Calculated properties

According to PBEsol, IrRhPt2 in P3m1 (on the lattice of IrRhAl2) has a DOS within ~0.2 eV of EF of 1.436 states/eV per atom, an average electron speed at the Fermi level of 3.243 10⁵ m/s, a direction-averaged ωp of 6.232 eV, an in-plane Drude plasma frequency of 6.587 eV, an intraband plasma energy for polarisation parallel to the c axis of 5.455 eV and a ρ0λ averaged over transport directions of 5.367 10⁻¹⁶ Ω m².

At the PBEsol level, AuIn2 in Fm-3m (at 2 GPa) shows a DOS within ~0.2 eV of EF of 0.337 states/eV per atom, an average electron speed at the Fermi level of 11.54 10⁵ m/s, a VRH shear modulus G of 23.81 GPa, a Hill Young's modulus EH of 65.19 GPa, a single-crystal elastic constant C11 of 109.0 GPa and a single-crystal elastic constant C12 of 69.80 GPa.

At the PBEsol level, lithium palladium antimonide (Li2PdSb) in #216 (at the lattice parameters of Li2PdAl) shows a DOS within ~0.2 eV of EF of 0.268 states/eV per atom and an average electron speed at the Fermi level of 8.872 10⁵ m/s.

At the WC level, AlPt intermetallic in #221 (at the lattice parameters of ScPt) shows a DOS within ~0.2 eV of EF of 0.379 states/eV per atom.